Formula	Space group	System	Functional	Remark	Result
GaSb-I	-	P_{Ga} defect	DFT-HSE06	an unsure finite-size correction	zero phonon line (hole capture at charge 0) 0.51 eV
zinc-blende CdS	No. 216	Zr_{Cd} defect	DFT-HSE06	-	zero phonon line (hole capture at charge +1) 1.92 eV; relaxation energy (hole capture at charge +1) 0.42 eV; mean phonon energy (hole capture at charge +1) 34 meV; lower bound on the Huang Rhys factor (hole capture at charge +1) 12.5; classical barrier to nonradiative capture (hole capture at charge +1) 1.32 eV; emission peak if radiative (hole capture at charge +1) 1.50 eV
beta-Si3N4	P63/m	Pt on Si's site	DD-RSH-CAM	-	zero phonon line (hole capture at charge -2) 3.69 eV; relaxation energy (hole capture at charge -2) 0.76 eV; mean phonon energy (hole capture at charge -2) 89 meV; classical barrier to nonradiative capture (hole capture at charge -2) 2.84 eV; emission peak if radiative (hole capture at charge -2) 2.93 eV; emission width at 300 K (hole capture at charge -2) 0.63 eV
ScAl7N8	Cm	Si on N's site, an ordered alloy, on the 2a site with 4 Al neighbours at a mean 1.94 Å	DFT-HSE06	not checked against measurements	zero phonon line (hole capture at charge -1) 2.74 eV; relaxation energy (hole capture at charge -1) 0.62 eV; mean phonon energy (hole capture at charge -1) 73 meV; lower bound on the Huang Rhys factor (hole capture at charge -1) 8.4; classical barrier to nonradiative capture (hole capture at charge -1) 1.82 eV; emission peak if radiative (hole capture at charge -1) 2.12 eV
ferroelectric orthorhombic HfO2	-	Y_{Hf} defect	r2SCAN with HSE06 band edges + a polaron self-interaction correction	a charge may not be stable; this method missed its lab check on levels	zero phonon line (electron capture at charge 0) 5.28 eV; relaxation energy (electron capture at charge 0) 1.11 eV; mean phonon energy (electron capture at charge 0) 52 meV; lower bound on the Huang Rhys factor (electron capture at charge 0) 21.2; classical barrier to nonradiative capture (electron capture at charge 0) 3.94 eV; emission width at 300 K (electron capture at charge 0) 0.65 eV
B-Ta2O5	-	Al_{Ta} defect	DD-RSH-CAM	-	zero phonon line (electron capture at charge -1) 3.44 eV; relaxation energy (electron capture at charge -1) 2.01 eV; mean phonon energy (electron capture at charge -1) 53 meV; lower bound on the Huang Rhys factor (electron capture at charge -1) 37.7; classical barrier to nonradiative capture (electron capture at charge -1) 0.26 eV; emission peak if radiative (electron capture at charge -1) 1.44 eV
rutile (TiO2)	-	P_{Ti} defect	DD-RSH-CAM	this method missed its lab check on levels	zero phonon line (hole capture at charge 0) 3.15 eV; relaxation energy (hole capture at charge 0) 1.01 eV; mean phonon energy (hole capture at charge 0) 79 meV; lower bound on the Huang Rhys factor (hole capture at charge 0) 12.7; classical barrier to nonradiative capture (hole capture at charge 0) 1.14 eV; emission peak if radiative (hole capture at charge 0) 2.14 eV
monoclinic ZrO2	No. 14	Ru_{i} defect	DFT-HSE06	a lower state may be missing; this method missed its lab check on levels	zero phonon line (hole capture at charge +1) 2.93 eV; relaxation energy (hole capture at charge +1) 1.65 eV; mean phonon energy (hole capture at charge +1) 41 meV; classical barrier to nonradiative capture (hole capture at charge +1) 0.25 eV; emission peak if radiative (hole capture at charge +1) 1.27 eV; emission width at 300 K (hole capture at charge +1) 0.75 eV
4H-SiC	No. 186	Ge_{C} defect, on the 2b site with 4 Si neighbours at a mean 1.88 Å	r2SCAN with HSE06 band edges	-	zero phonon line (electron capture at charge +1) 2.49 eV; relaxation energy (electron capture at charge +1) 0.28 eV; mean phonon energy (electron capture at charge +1) 87 meV; lower bound on the Huang Rhys factor (electron capture at charge +1) 3.2; classical barrier to nonradiative capture (electron capture at charge +1) 4.46 eV; emission width at 300 K (electron capture at charge +1) 0.38 eV
diamond cubic Si	No. 227	Ir_{Si} defect	DFT-HSE06	-	zero phonon line (electron capture at charge +1) 0.59 eV
monoclinic As2Se3	No. 14	Al_{As} defect, on the 4e site with 3 Se neighbours at a mean 2.42 Å	r2SCAN+rVV10 with HSE06 band edges	a lower state may be missing	zero phonon line (hole capture at charge -2) 1.52 eV; relaxation energy (hole capture at charge -2) 0.92 eV; mean phonon energy (hole capture at charge -2) 7 meV; lower bound on the Huang Rhys factor (hole capture at charge -2) 132.8; classical barrier to nonradiative capture (hole capture at charge -2) 0.10 eV; emission width at 300 K (hole capture at charge -2) 0.51 eV
Si2ON2	No. 36	Pd_{i} defect	r2SCAN with HSE06 band edges	a lower state may be missing	zero phonon line (electron capture at charge +1) 4.07 eV; relaxation energy (electron capture at charge +1) 1.18 eV; mean phonon energy (electron capture at charge +1) 67 meV; classical barrier to nonradiative capture (electron capture at charge +1) 1.76 eV; emission width at 300 K (electron capture at charge +1) 0.71 eV
CuAu-ordered GaAlAs2	P-4m2	Mo on Ga's site, an ordered alloy	DFT-HSE06	-	zero phonon line (hole capture at charge 0) 0.99 eV; relaxation energy (hole capture at charge 0) 0.11 eV; emission peak if radiative (hole capture at charge 0) 0.88 eV; emission width at 300 K (hole capture at charge 0) 0.18 eV
wurtzite AlN	P63mc	interstitial O	DFT-HSE06	a lower state may be missing; this method missed its lab check on levels	zero phonon line (electron capture at charge +1) 4.50 eV; relaxation energy (electron capture at charge +1) 1.33 eV; mean phonon energy (electron capture at charge +1) 83 meV; lower bound on the Huang Rhys factor (electron capture at charge +1) 16.1; classical barrier to nonradiative capture (electron capture at charge +1) 1.89 eV; emission peak if radiative (electron capture at charge +1) 3.17 eV
ZnTe	F-43m	Fe on Zn's site	r2SCAN+rVV10 with HSE06 band edges	this method missed its lab check on levels	zero phonon line (hole capture at charge -1) 1.52 eV; relaxation energy (hole capture at charge -1) 0.13 eV; emission width at 300 K (hole capture at charge -1) 0.19 eV
wurtzite GaN	No. 186	Co_{i} defect	r2SCAN with HSE06 band edges	a lower state may be missing	zero phonon line (electron capture at charge +2) 2.15 eV; relaxation energy (electron capture at charge +2) 0.54 eV; mean phonon energy (electron capture at charge +2) 71 meV; lower bound on the Huang Rhys factor (electron capture at charge +2) 7.6; classical barrier to nonradiative capture (electron capture at charge +2) 1.20 eV; emission width at 300 K (electron capture at charge +2) 0.49 eV
InAl7N8	No. 8	Mg_{Al} defect, an ordered alloy, on the 2a site with 4 N neighbours at a mean 1.91 Å	DD-RSH-CAM	this method missed its lab check on levels	zero phonon line (electron capture at charge 0) 4.10 eV; relaxation energy (electron capture at charge 0) 0.69 eV; mean phonon energy (electron capture at charge 0) 68 meV; lower bound on the Huang Rhys factor (electron capture at charge 0) 10.2; classical barrier to nonradiative capture (electron capture at charge 0) 4.19 eV; emission peak if radiative (electron capture at charge 0) 3.41 eV
HfZrO4	No. 65	Si_{Zr} defect	DD-RSH-CAM	-	zero phonon line (electron capture at charge +1) 4.65 eV; relaxation energy (electron capture at charge +1) 1.62 eV; mean phonon energy (electron capture at charge +1) 55 meV; lower bound on the Huang Rhys factor (electron capture at charge +1) 29.7; classical barrier to nonradiative capture (electron capture at charge +1) 1.43 eV; emission peak if radiative (electron capture at charge +1) 3.04 eV
cubic Y2O3	Ia-3	Cu on Y's site, on the 8a site with 6 O neighbours at a mean 2.28 Å	DFT-HSE06	this method missed its lab check on levels	zero phonon line (hole capture at charge -2) 3.35 eV; relaxation energy (hole capture at charge -2) 1.74 eV; mean phonon energy (hole capture at charge -2) 39 meV; classical barrier to nonradiative capture (hole capture at charge -2) 0.37 eV; emission peak if radiative (hole capture at charge -2) 1.60 eV; emission width at 300 K (hole capture at charge -2) 0.77 eV
ZnInGaO4	No. 160	Na_{In} defect	DFT-HSE06	a charge may not be stable	zero phonon line (electron capture at charge -1) 2.09 eV; relaxation energy (electron capture at charge -1) 1.02 eV; mean phonon energy (electron capture at charge -1) 44 meV; lower bound on the Huang Rhys factor (electron capture at charge -1) 23.5; classical barrier to nonradiative capture (electron capture at charge -1) 0.28 eV; emission peak if radiative (electron capture at charge -1) 1.07 eV
CaF2	No. 225	Ta_{i} defect	r2SCAN with HSE06 band edges	a lower state may be missing; an unsure finite-size correction	zero phonon line (hole capture at charge +2) 5.71 eV; relaxation energy (hole capture at charge +2) 1.18 eV; mean phonon energy (hole capture at charge +2) 56 meV; lower bound on the Huang Rhys factor (hole capture at charge +2) 20.9; classical barrier to nonradiative capture (hole capture at charge +2) 4.35 eV; emission width at 300 K (hole capture at charge +2) 0.68 eV
h-BN	-	Cr_{B} defect	DFT-HSE06	this method missed its lab check on levels	zero phonon line (electron capture at charge +1) 3.63 eV; relaxation energy (electron capture at charge +1) 0.66 eV; mean phonon energy (electron capture at charge +1) 114 meV; lower bound on the Huang Rhys factor (electron capture at charge +1) 5.8; classical barrier to nonradiative capture (electron capture at charge +1) 3.33 eV; emission peak if radiative (electron capture at charge +1) 2.97 eV
alpha-Ga2O3	No. 167	Pd_{Ga} defect	DD-RSH-CAM	-	zero phonon line (hole capture at charge 0) 3.26 eV; relaxation energy (hole capture at charge 0) 1.28 eV; mean phonon energy (hole capture at charge 0) 65 meV; lower bound on the Huang Rhys factor (hole capture at charge 0) 19.8; classical barrier to nonradiative capture (hole capture at charge 0) 0.77 eV; emission peak if radiative (hole capture at charge 0) 1.98 eV
2H-MoS2	-	Al_{Mo} defect	DFT-HSE06	not checked against measurements	zero phonon line (electron capture at charge 0) 1.11 eV; relaxation energy (electron capture at charge 0) 0.02 eV; emission peak if radiative (electron capture at charge 0) 1.09 eV; emission width at 300 K (electron capture at charge 0) 0.08 eV
bixbyite In2O3	No. 206	Na_{In} defect, on the 24d site with 6 O neighbours at a mean 2.19 Å	r2SCAN with HSE06 band edges + a polaron self-interaction correction	a charge may not be stable	zero phonon line (electron capture at charge -1) 1.08 eV; relaxation energy (electron capture at charge -1) 0.96 eV; mean phonon energy (electron capture at charge -1) 46 meV; lower bound on the Huang Rhys factor (electron capture at charge -1) 20.8; classical barrier to nonradiative capture (electron capture at charge -1) 0.00 eV
A-type La2O3	-	Cu_{i} defect	r2SCAN with HSE06 band edges	a lower state may be missing	zero phonon line (hole capture at charge -1) 3.86 eV; relaxation energy (hole capture at charge -1) 1.08 eV; mean phonon energy (hole capture at charge -1) 49 meV; lower bound on the Huang Rhys factor (hole capture at charge -1) 22.0; classical barrier to nonradiative capture (hole capture at charge -1) 1.79 eV; emission width at 300 K (hole capture at charge -1) 0.63 eV
zinc-blende GeSi	No. 216	H_{Ge} defect	r2SCAN with HSE06 band edges	-	zero phonon line (electron capture at charge 0) 0.63 eV; relaxation energy (electron capture at charge 0) 0.27 eV; mean phonon energy (electron capture at charge 0) 31 meV; lower bound on the Huang Rhys factor (electron capture at charge 0) 8.6; classical barrier to nonradiative capture (electron capture at charge 0) 0.13 eV; emission width at 300 K (electron capture at charge 0) 0.29 eV
ZB GaAs	-	H_{As} defect	r2SCAN with HSE06 band edges	-	zero phonon line (electron capture at charge +2) 0.70 eV; relaxation energy (electron capture at charge +2) 0.30 eV; mean phonon energy (electron capture at charge +2) 21 meV; classical barrier to nonradiative capture (electron capture at charge +2) 0.13 eV; emission width at 300 K (electron capture at charge +2) 0.30 eV
zinc-blende GaP	No. 216	Sb_{Ga} defect	DD-RSH-CAM	-	zero phonon line (electron capture at charge +2) 1.20 eV; relaxation energy (electron capture at charge +2) 0.33 eV; mean phonon energy (electron capture at charge +2) 37 meV; lower bound on the Huang Rhys factor (electron capture at charge +2) 8.9; classical barrier to nonradiative capture (electron capture at charge +2) 0.58 eV; emission peak if radiative (electron capture at charge +2) 0.87 eV
wurtzite ZnO	-	Cr_{Zn} defect	DFT-HSE06	this method missed its lab check on levels	zero phonon line (hole capture at charge +1) 1.49 eV; relaxation energy (hole capture at charge +1) 1.18 eV; mean phonon energy (hole capture at charge +1) 68 meV; lower bound on the Huang Rhys factor (hole capture at charge +1) 17.3; classical barrier to nonradiative capture (hole capture at charge +1) 0.02 eV
cubic diamond (C)	-	Ru_{C} defect	DD-RSH-CAM	-	zero phonon line (hole capture at charge -1) 5.10 eV; relaxation energy (hole capture at charge -1) 0.35 eV; mean phonon energy (hole capture at charge -1) 90 meV; lower bound on the Huang Rhys factor (hole capture at charge -1) 3.9; classical barrier to nonradiative capture (hole capture at charge -1) 15.87 eV; emission peak if radiative (hole capture at charge -1) 4.74 eV
cristobalite-like GeSe2	No. 122	Si_{i} defect	r2SCAN+rVV10 with HSE06 band edges	a lower state may be missing	zero phonon line (electron capture at charge +1) 1.34 eV; relaxation energy (electron capture at charge +1) 0.40 eV; mean phonon energy (electron capture at charge +1) 17 meV; lower bound on the Huang Rhys factor (electron capture at charge +1) 24.0; classical barrier to nonradiative capture (electron capture at charge +1) 0.55 eV; emission width at 300 K (electron capture at charge +1) 0.34 eV